DFT results

Within PET-OMAD-S (machine-learned potential), NaN3 in R-3m (at 2.5 GPa) is found to have a cell volume per atom of 13.3 Å^3/atom.

Within GFN1-xTB (tight binding), SiSn in P6₃mc (+0.75% isotropic strain within the (0001) plane) is found to have a cell volume per atom of 27.8 Å^3/atom.

RuRhAl2 in P4/mmm (2 + 2 superlattice) was studied in revPBE, where its cell volume per atom equals 13.7 Å^3/atom.

B3 AlP was studied in PBEsol, where its cell volume per atom equals 20.5 Å^3/atom.